Formula & Symmetry & Functional & Density of states within about 0.2 eV of the Fermi level [states/eV per atom] \\
\hline
Hf2Nb2CN3 & Pmmm, orthorhombic & LAK & 0.363 \\